compound, symmetry, method, calculated E_gap [eV]
In2GeI4, "C2/m, #12", hybrid DFT (HSE06), 1.28